Computed values

## RhSi<sub>4</sub>O<sub>8</sub>N<sub>2</sub>Br in P2<sub>1</sub>/m
r2SCAN+rVV10 results
net magnetization: 0.00 μ_B/atom

## LuGeSe3 in P-31m
DD-RSH-CAM with spin-orbit coupling results
computed energy gap: 2.15 eV

## Cs<sub>5</sub>GeSbAs<sub>2</sub> in Pnma
HSE06 results
computed energy gap: 1.25 eV

## VW<sub>3</sub>(331) slab in Fm-3m
r2SCAN results
work function φ: 4.46 eV